Calculated properties

When interstitial H at the C-core 90° Lomer dislocation in SiC (silicon carbide) (F-43m, cubic) (Burgers vector 1/2⟨110⟩, line along ⟨110⟩, glide plane (001), core structure: 5/7 ring, one defect per 12.3 Å of line) is calculated with HSE06 on r2SCAN geometries (remark: the same calculation in r2SCAN missed its lab check in Si; the crystal between the cell's cores is strongly sheared), the defect–dislocation binding energy for q = +1, positive for attraction is 1.26 eV and the defect–dislocation binding energy for q = -1, positive for attraction is 1.08 eV.